DFT results

| Formula | Symmetry | System | Theory | Remark | Result |
|---|---|---|---|---|---|
| triclinic Be31InPTe31 | P1 | - | r²SCAN | - | net magnetic moment μ 0.0 μB/atom |
| ScHfPd2 | Fm-3m | neutral Pd vacancy, Pd-rich | r²SCAN | - | defect formation enthalpy ΔH_f 2.3 eV |
| monoclinic Bi4Sb3Te | Pm | - | r2SCAN+rVV10 | - | shear modulus μ 15 GPa; elastic modulus 39 GPa |
| monoclinic BeCoNiSi | P2_1 | - | r²SCAN | the magnetic order is undecided | largest site-resolved magnetic moment 0.78 μ_B; net magnetization 0.28 T; magnitude of the spin polarization at the Fermi level 8 %; min(E_non-FM) − E_FM 2 meV per magnetic atom |
| CuIn5Te8 | P-42m | - | r2SCAN+rVV10 | - | heat of formation -0.4 eV per atom |
| rhombohedral EuHg7S8Se8Zn8 | R3m | - | r2SCAN+rVV10 | the magnetic order is undecided | largest site-resolved magnetic moment 6.68 μ_B; net magnetization 0.10 T; min(E_non-FM) − E_FM 0.0 meV per magnetic atom |
| rhombohedral Nb2O15Sr4Ti3 | R-3m | - | HSE | - | calculated direct band gap 3.19 eV; calculated band gap with SOC 3.09 eV |
| double perovskite La2MgO6Sn | - | - | r2SCAN+U | - | bulk modulus B 148 GPa |
| monoclinic Cl2S2Ta | C2/m | - | r²SCAN | - | bulk modulus B 21 GPa |
| tetragonal BeCaCdF4O4S | I-4m2 | - | r²SCAN | - | ρ_calc 3.83 g/cc; decomposition energy ΔE_d (compound minus competing phases) 22 meV atom⁻¹; energy of cohesion 4.74 eV per atom |
| orthorhombic CoO4V | Imma | - | r2SCAN+U | - | net magnetic moment μ 0.0 μB/atom |
| IrSiS | P21/c | - | HSE | - | calculated energy gap 1.8 eV |
| cubic La3O12Ti4(110) | Im-3 | - | r²SCAN | - | adsorption energy of intact H2 (r²SCAN) -0.10 eV |
| trigonal Al3CdGa32N36 | P3m1 | - | r²SCAN | - | bulk modulus B 194 GPa |
| rhombohedral N2TiV(10-14) | R-3m | - | r²SCAN | - | surface energy σ 1.2 J/m2 |
| orthorhombic SV5W4 | Cmcm | - | r²SCAN | - | bulk modulus B 241 GPa |